Calculated properties

Within HSE, Li2AgIrCl6 in P-3m1 is found to have a volume per atom of 29.9 Å3/atom.
Within vdW-DF-C09, Li2Al in Cmmm is found to have a volume per atom of 16.6 Å3/atom.
Within vdW-DF3-opt1, ordered Sn0.125Si0.875 in I-42m (external pressure of 4 GPa) is found to have a volume per atom of 20.9 Å3/atom.
Within r²SCAN, MgRuO4 in Pnc2 (+1.6% biaxial strain in the (001) plane) is found to have a volume per atom of 10.6 Å3/atom.
Au3SnBiSb in Cmcm was studied in r²SCAN, where its volume per atom equals 24.1 Å3/atom.
chalcopyrite CuGaTe2 (+0.75% strain applied along the [001] axis) was studied in HSE, where its volume per atom equals 27.7 Å3/atom.
Ti2W3C2N3 in P-6m2 was studied in r²SCAN, where its volume per atom equals 10.2 Å3/atom.
KLi2Cu3P2 in R-3m was studied in r²SCAN+rVV10, where its volume per atom equals 17.2 Å3/atom.
Within r²SCAN, CdHgSe2 in Cm (-1.5% biaxial strain in the (001) plane) is found to have a volume per atom of 28.9 Å3/atom.
ScZrCu2 in P4mm was studied in HSE, where its volume per atom equals 17.5 Å3/atom.
Within WC, ordered MgS0.5Se0.5 in R-3m is found to have a volume per atom of 18.9 Å3/atom.
MgBe5S2Te4 in P3m1 (-3% strain applied along the [0001] axis) was studied in PBEsol+D3(BJ), where its volume per atom equals 19.9 Å3/atom.
Within mBEEF, MnRuPtAl in F-43m is found to have a volume per atom of 13.6 Å3/atom.
RaS2 in C2/c (ε_biax = -1.6% in the (001) plane) was studied in GGA-PBEsol, where its volume per atom equals 30.0 Å3/atom.
Within vdW-DF3-opt2, Co2Al2Si in P-3m1 (+2% strain applied along the [0001] axis) is found to have a volume per atom of 12.9 Å3/atom.
In2GeTe in I-42d was studied in LDA, where its volume per atom equals 31.1 Å3/atom.
Within r²SCAN, Mg2HgCd2S5 in I-4m2 (at 1.5 GPa) is found to have a volume per atom of 23.8 Å3/atom.
CsPb2F5 in I4/mmm (+0.8% strain applied along the [100] axis) was studied in PET-MAD-S 1.6+D3(BJ) (machine-learned potential), where its volume per atom equals 19.1 Å3/atom.
BeCd3O4 in I-42m was studied in MS-PBEl, where its volume per atom equals 13.6 Å3/atom.
Within HSE06+D3(BJ), Sn2TiSe6 in C2/m is found to have a volume per atom of 23.8 Å3/atom.
Within r²SCAN+D3(BJ)-ATM, Cs2Li2PtO4 in C2/m is found to have a volume per atom of 14.3 Å3/atom.
RbScZnCl6 in P312 was studied in GGA-PBEsol, where its volume per atom equals 28.7 Å3/atom.
Within HSE, YTaN2 in R-3m is found to have a volume per atom of 12.0 Å3/atom.
Within PET-OMat-S (machine-learned potential), Lu3HfPd4 in Cm (+1.6% strain applied along the [001] axis) is found to have a volume per atom of 20.5 Å3/atom.
Within GGA-PBEsol, CoPt8 in I4/mmm (ε_biax = +1.5% in the (001) plane) is found to have a volume per atom of 14.8 Å3/atom.
CsRb3TeSe in I212121 was studied in r²SCAN, where its volume per atom equals 49.5 Å3/atom.
Within HSE, ordered Hf0.5Ti0.5Ge2 in Amm2 (ε_biax = +1.2% in the (001) plane) is found to have a volume per atom of 17.1 Å3/atom.
SrCa3Pt in Pm-3m was studied in r²SCAN, where its volume per atom equals 37.4 Å3/atom.
YPtZnAl2 in I4mm was studied in HSE, where its volume per atom equals 18.7 Å3/atom.
Within HSE, ZrTa3C4 in Pm-3m is found to have a volume per atom of 11.4 Å3/atom.
BaMgSe2 in Pmmn was studied in r²SCAN, where its volume per atom equals 28.9 Å3/atom.
Sc5Ru in C2/m was studied in GGA-PBEsol, where its volume per atom equals 21.2 Å3/atom.